Simulation summary

crystal, symmetry, system, method, remark, result
Pt4Cu3AgSb8, P-3m1, -, vdW-DF2, -, density of states within about 0.4 eV of the Fermi energy 0.382 states/eV per atom
PtPdSe3S, P1, -, rev-vdW-DF2, doubtful: it relaxed to a cell whose proportions differ from the given one's by over 8%, density of states within about 0.4 eV of the Fermi energy 0.252 states/eV per atom; energy per atom referenced to the Cm atomic arrangement 0.007 meV per atom
FePd3Pt5, Imm2, non-spin-polarized, DFT-LDA, -, density of states within about 0.4 eV of the Fermi energy 1.815 states/eV per atom
Sn3Cd3Se5Te, P4mm, cell parameters taken from Sn3Ge3Se5Te, DFT (PBEsol), -, density of states within about 0.4 eV of the Fermi energy 0.198 states/eV per atom
Lu8AsP3Sb4, I4/mmm, on the lattice of Sc8AsP3Sb4, r2SCAN+SOC, -, density of states within about 0.4 eV of the Fermi energy 0.109 states/eV per atom
YPt2Ge2, I4/mmm, -, DFT (PBEsol), -, density of states within about 0.4 eV of the Fermi energy 0.555 states/eV per atom; largest normal-mode wavenumber at the simulation cell's Brillouin-zone center 278.4 1/cm
Mn2Pd4SiGe, Amm2, magnetic moments reversed on every other (100) plane, MS-B86bl, -, density of states within about 0.4 eV of the Fermi energy 0.342 states/eV per atom; maximum local spin moment 4.030 μB
Pt3Ge, Imma, -, HSE06 hybrid DFT, "doubtful: the average over energy may be far from the value at the Fermi level itself, and can even change the other way", density of states within about 0.4 eV of the Fermi energy 0.219 states/eV per atom
Al5S6, C2/m, -, DFT (PBEsol), -, density of states within about 0.4 eV of the Fermi energy 0.245 states/eV per atom
In2GaAs3, C2/m, -, vdW-DF-cx, -, density of states within about 0.4 eV of the Fermi energy 0.314 states/eV per atom
Sc4TaTiCo6, I4/mmm, -, DFT (PBEsol), -, density of states within about 0.4 eV of the Fermi energy 0.763 states/eV per atom; spin polarisation near the Fermi level 8.14 %; Hill shear modulus 59.03 GPa; E_VRH 154.9 GPa; elastic stiffness constant C11 214.8 GPa; elastic stiffness constant C12 93.06 GPa
ScU3Cu8Si8, I4mm, -, DFT (PBEsol), -, density of states within about 0.4 eV of the Fermi energy 1.097 states/eV per atom; spin polarisation near the Fermi level 64.57 %; maximum local spin moment 1.833 μB
Hf2NbSnS8, P2/m, -, optB88-vdW, -, density of states within about 0.4 eV of the Fermi energy 0.279 states/eV per atom
Ba3Ta2CrO9, P-3m1, +2% uniaxial strain parallel to [0001], r2SCAN+rVV10, -, "density of states within about 0.4 eV of the Fermi energy 0.142 states/eV per atom; spin polarisation near the Fermi level -65.92 %; maximum local spin moment 2.313 μB; elastic strain energy 4.290 meV per atom; uniaxial stress (+ tensile, − compressive) 5.185 GPa"
Mn16PbGe, C2/m, -, r2SCAN+rVV10, -, density of states within about 0.4 eV of the Fermi energy 1.100 states/eV per atom
LuLi6Se8, Fm-3m, -, BLYP, -, density of states within about 0.4 eV of the Fermi energy 0.939 states/eV per atom
LuPdAl, Pnma, +1.5% uniaxial strain parallel to [001], HSE06 hybrid DFT, -, "density of states within about 0.4 eV of the Fermi energy 0.348 states/eV per atom; elastic strain energy 1.055 meV per atom; uniaxial stress (+ tensile, − compressive) 1.091 GPa"
Ni2GaS4, Fd-3m, -, DFT-LDA, -, density of states within about 0.4 eV of the Fermi energy 0.637 states/eV per atom
Ti3MoSi4C8, R3m, 3 GPa, DFT-LDA, -, density of states within about 0.4 eV of the Fermi energy 0.237 states/eV per atom
ZrTa7C4, Pm, -, v2-sregTM, -, density of states within about 0.4 eV of the Fermi energy 0.462 states/eV per atom
Ru4NiCu3Al8, Amm2, +1% biaxial strain in the (010) plane, r2SCAN meta-GGA, -, density of states within about 0.4 eV of the Fermi energy 0.320 states/eV per atom; elastic strain energy 2.381 meV per atom; mean in-plane stress (negative in compression) 3.002 GPa
FeTi2S4, F-43m, (111) in-plane biaxial strain of -1.5%, DFT (PBEsol), -, density of states within about 0.4 eV of the Fermi energy 0.855 states/eV per atom; maximum local spin moment 2.365 μB; elastic strain energy 4.197 meV per atom; mean in-plane stress (negative in compression) -2.338 GPa
ZrSn3S7Te, P3m1, cell parameters taken from TiSn3S7Te, rev-vdW-DF2, -, density of states within about 0.4 eV of the Fermi energy 0.234 states/eV per atom
Ir2Rh4Al3Ga3, Pmmm, +0.8% uniaxial strain parallel to [100], r2SCAN meta-GGA, "doubtful: the average over energy may be far from the value at the Fermi level itself, and can even change the other way", density of states within about 0.4 eV of the Fermi energy 0.337 states/eV per atom
TaMnSe5, P21/m, spins alternating (010) planes, vdW-DF-cx, -, density of states within about 0.4 eV of the Fermi energy 0.331 states/eV per atom; maximum local spin moment 3.368 μB
Y3Ni4As4, Immm, -, optB88-vdW, -, density of states within about 0.4 eV of the Fermi energy 0.543 states/eV per atom
HfNb3O8, R-3m, (0001) in-plane biaxial strain of -2%, r2SCAN meta-GGA, -, density of states within about 0.4 eV of the Fermi energy 0.909 states/eV per atom
SrCuTeO6, P-31m, -, rSCAN, -, density of states within about 0.4 eV of the Fermi energy 0.290 states/eV per atom; spin polarisation near the Fermi level 49.79 %; maximum local spin moment 0.206 μB
Co2Ag2CuNi, C2/m, -, HSEsol, -, density of states within about 0.4 eV of the Fermi energy 0.273 states/eV per atom; spin polarisation near the Fermi level -17.55 %; maximum local spin moment 2.204 μB
HfWSi2C4, P3m1, P3m1 order with 10% unlike pairs, vdW-DF2, -, density of states within about 0.4 eV of the Fermi energy 0.260 states/eV per atom
HfTiVTa2C5, Pm, (001) in-plane biaxial strain of +1.6%, HSE06 hybrid DFT, -, density of states within about 0.4 eV of the Fermi energy 0.237 states/eV per atom; elastic strain energy 10.32 meV per atom; mean in-plane stress (negative in compression) 9.356 GPa
FeCoO4, Imm2, on the lattice of FeIrO4, DFT (PBEsol), -, density of states within about 0.4 eV of the Fermi energy 0.679 states/eV per atom; spin polarisation near the Fermi level -12.87 %; maximum local spin moment 1.686 μB